DFT results

Ge6Pb2Si3Sn [P31m], (10-10) surface, thickness t = 12.4 Å / r²SCAN / mean distance to the nearest neighbour 2.493 Å / distance between the film's outermost nuclei 12.01 Å / shortest distance between two atoms 2.353 Å
TiAl (titanium monoaluminide) [P-6m2], (11-20) surface, thickness t = 5.7 Å / GGA-PBEsol / mean distance to the nearest neighbour 2.687 Å / distance between the film's outermost nuclei 4.148 Å / shortest distance between two atoms 2.651 Å